First-principles data

HSE06 hybrid DFT run on GaAl7N8 [Cm], Ga-site Sc (Sc(Ga)), alloy with an ordered atomic arrangement finished: r_min(Sc–N), charge state q = 0 = 2.02 angstrom, Sc displacement from the ideal lattice site, charge state 0 = 0.07 angstrom